{"compound": "Ta2Si", "space_group": "I4/mcm", "measured": "formation enthalpy -126.4 kJ/mol (tetragonal)", "method": "PBEsol", "formation energy from the elements [eV/atom]": -0.60}